Simulation summary

Within r2SCAN, Pd3Ag5Cd8 in Pmm2 is found to have a volume of 18 Å³ per atom.